O vacancy near the interface of SiO2 on Si0.75Ge0.25(001) strained to Si, 2.0 Å into the amorphous SiO2 from interface 1, total charge 0, reaction: Si-Si + NH3 → Si-NH2 + H-Si by r²SCAN+rVV10 (remark: one path at one site in one model; an end point may not be fully relaxed; may include a change elsewhere in the stack; not checked against measurements) -> energy of the initial state with respect to the neutral site plus free NH3 -0.29 eV